DFT results

compound	symmetry	method	result
SrLaCuTe3	P21/m	r2SCAN+rVV10	mean atoms-in-molecules (AIM) charge on Sr 1.49 e; mean atoms-in-molecules (AIM) charge on La 1.72 e; mean atoms-in-molecules (AIM) charge on Cu 0.17 e; mean atoms-in-molecules (AIM) charge on Te -1.13 e
Co4Ni3Pt	Pmma	DFT (r2SCAN)	mean atoms-in-molecules (AIM) charge on Co 0.26 e; mean atoms-in-molecules (AIM) charge on Ni -0.06 e; mean atoms-in-molecules (AIM) charge on Pt -0.86 e
KNa2BaFeTi3Si4O18	P1	r2SCAN+U	mean atoms-in-molecules (AIM) charge on O -1.48 e
RbCrSn2Cl8	P-1	r2SCAN+U+rVV10	mean atoms-in-molecules (AIM) charge on Rb 0.89 e; mean atoms-in-molecules (AIM) charge on Cr 1.66 e; mean atoms-in-molecules (AIM) charge on Sn 1.34 e; mean atoms-in-molecules (AIM) charge on Cl -0.65 e
Ba3Ir4Ge4	I-43m	DFT (r2SCAN)	mean atoms-in-molecules (AIM) charge on Ba 1.22 e; mean atoms-in-molecules (AIM) charge on Ir -0.92 e; mean atoms-in-molecules (AIM) charge on Ge 0.00 e
NiGeS3	C2/m	r2SCAN+rVV10	mean atoms-in-molecules (AIM) charge on Ni 0.57 e; mean atoms-in-molecules (AIM) charge on Ge 1.37 e; mean atoms-in-molecules (AIM) charge on S -0.65 e
Ca2UO5	P21/c	DFT (r2SCAN)	mean atoms-in-molecules (AIM) charge on Ca 1.61 e; mean atoms-in-molecules (AIM) charge on U 2.96 e; mean atoms-in-molecules (AIM) charge on O -1.24 e
LaPtAl2Ge	I4mm	DFT (r2SCAN)	mean atoms-in-molecules (AIM) charge on La 1.52 e; mean atoms-in-molecules (AIM) charge on Pt -3.28 e; mean atoms-in-molecules (AIM) charge on Al 1.65 e; mean atoms-in-molecules (AIM) charge on Ge -1.54 e
RhPtAu2Bi6	P21/c	r2SCAN+rVV10	mean atoms-in-molecules (AIM) charge on Rh -0.48 e; mean atoms-in-molecules (AIM) charge on Pt -0.85 e; mean atoms-in-molecules (AIM) charge on Au -0.59 e; mean atoms-in-molecules (AIM) charge on Bi 0.42 e
Y3AuSe2	Immm	r2SCAN+rVV10	mean atoms-in-molecules (AIM) charge on Y 1.76 e; mean atoms-in-molecules (AIM) charge on Au -2.18 e; mean atoms-in-molecules (AIM) charge on Se -1.55 e
CrPd5As	P4/mmm	DFT (r2SCAN)	mean atoms-in-molecules (AIM) charge on Cr 1.00 e; mean atoms-in-molecules (AIM) charge on Pd -0.24 e; mean atoms-in-molecules (AIM) charge on As 0.21 e
Ca2Ce3PuN6	C2/m	DFT (r2SCAN)	mean atoms-in-molecules (AIM) charge on Ca 1.45 e; mean atoms-in-molecules (AIM) charge on Ce 1.89 e; mean atoms-in-molecules (AIM) charge on Pu 1.88 e; mean atoms-in-molecules (AIM) charge on N -1.74 e
Sc2Ga3Al3	Pmmm	DFT (r2SCAN)	mean atoms-in-molecules (AIM) charge on Sc 1.32 e; mean atoms-in-molecules (AIM) charge on Ga -0.93 e; mean atoms-in-molecules (AIM) charge on Al 0.05 e
Ti2Ni9Rh	P4/mmm	DFT (r2SCAN)	mean atoms-in-molecules (AIM) charge on Ti 1.45 e; mean atoms-in-molecules (AIM) charge on Ni -0.29 e; mean atoms-in-molecules (AIM) charge on Rh -0.30 e
YPuO4	P4/mmm	r2SCAN+U	mean atoms-in-molecules (AIM) charge on Y 2.27 e; mean atoms-in-molecules (AIM) charge on Pu 2.64 e; mean atoms-in-molecules (AIM) charge on O -1.23 e
YNb2Ru5B2	Cmmm	DFT (r2SCAN)	mean atoms-in-molecules (AIM) charge on Y 1.62 e; mean atoms-in-molecules (AIM) charge on Nb 1.31 e; mean atoms-in-molecules (AIM) charge on Ru -0.71 e; mean atoms-in-molecules (AIM) charge on B -0.33 e